Calculated properties

CoPtAuAgSn₄ (Cm, no. 8) / GGA-PBEsol / near-Fermi-level density of states (DOS, window half-width ≈ 0.2 eV) 0.519 states/eV per atom
In₂Al₂N₃Sb (R3m, no. 160) / PET-OMat-S (machine-learned potential) / formation enthalpy -0.5 eV per atom
NbW₃S₃Se₅ (P3m1, no. 156), at 1 GPa / OFR2 / near-Fermi-level density of states (DOS, window half-width ≈ 0.4 eV) 0.229 states/eV per atom
MgHgZn₂TeSe₃ (Cm, no. 8), +1.5% biaxial strain in the (001) plane / HSE / calculated band gap 1.7 eV